{"compound": "Mg1 O8 W2 Zn1", "space_group": "No. 3", "method": "PBE", "smallest first-neighbour distance of magnesium [Å]": 2.084, "maximum first-shell bond length around magnesium [Å]": 2.181}
{"compound": "ordered MgSe0.75Te0.25", "space_group": "No. 8", "method": "PBEsol", "smallest first-neighbour distance of magnesium [Å]": 2.564, "maximum first-shell bond length around magnesium [Å]": 2.756}
{"compound": "MgMnCo2Ag2", "space_group": "P21/m", "method": "PBEsol", "smallest first-neighbour distance of magnesium [Å]": 2.563, "maximum first-shell bond length around magnesium [Å]": 2.762}
{"compound": "Ca1 H4 Mg1", "space_group": "No. 11", "method": "PBE", "smallest first-neighbour distance of magnesium [Å]": 1.907, "maximum first-shell bond length around magnesium [Å]": 2.204}
{"compound": "ordered Mg0.5Zn0.5O", "space_group": "No. 6", "method": "PBE", "smallest first-neighbour distance of magnesium [Å]": 1.980, "maximum first-shell bond length around magnesium [Å]": 2.004}
{"compound": "high-temperature clinoenstatite (magnesium metasilicate)", "method": "PBEsol", "smallest first-neighbour distance of magnesium [Å]": 2.007, "maximum first-shell bond length around magnesium [Å]": 2.288}